Simulation summary

## BiGaSr₂Sb (Pmmn), Sb-121 Mossbauer data
r2SCAN+rVV10 results
isomer shift (IS) at the Sb site relative to InSb: 1.05 mm/s
nuclear quadrupole coupling constant of antimony: -9.09 mm/s
electric field gradient (EFG) Vzz at antimony nuclei: 20.7 ×10²¹ V/m²
η of the EFG at Sb: 0.39